Computed values

[PBE+D3(BJ)] NbSeS in P-6m2: ρ = 5.665 g/cc, mean nearest-neighbour distance = 2.517 angstrom, unit-cell parameter a = 3.361 angstrom, c = 24.44 angstrom, average nearest-neighbor distance at the 6-coordinate Nb site = 2.529 angstrom
[DFT-PBEsol] KLaHfTiO6 in F-43m: ρ = 6.519 g/cc, mean nearest-neighbour distance = 2.130 angstrom, unit-cell parameter a = 7.989 angstrom, average nearest-neighbor distance at the 6-coordinate Ti site = 1.943 angstrom
[DFT-PBE] AgIn2 in I4/mmm, Fmmm input geometry: ρ = 8.055 g/cc, mean nearest-neighbour distance = 3.055 angstrom, unit-cell parameter a = 3.286 angstrom, c = 12.89 angstrom, shortest Ag nearest-neighbor distance = 3.055 angstrom
[DFT-PBEsol] SbGaN2 in P3m1: ρ = 5.756 g/cc, mean nearest-neighbour distance = 2.018 angstrom, unit-cell parameter a = 3.234 angstrom, c = 6.993 angstrom, average nearest-neighbor distance at the 4-coordinate Sb site = 2.422 angstrom